{"compound": "niobium selenide Nb2Se9", "space_group": "P-1", "method": "r2SCAN+rVV10", "net magnetization [μB per atom]": 0.00}
{"compound": "PbGe2O6", "space_group": "P-31m", "method": "DFT-r2SCAN", "net magnetization [μB per atom]": 0.00}
{"compound": "calcium lanthanum rhodium germanide CaLa2Rh4Ge3", "space_group": "P-4m2", "method": "DFT-r2SCAN", "net magnetization [μB per atom]": 0.00}
{"compound": "1T-PtS2", "space_group": "P-3m1", "method": "r2SCAN+rVV10", "net magnetization [μB per atom]": 0.00}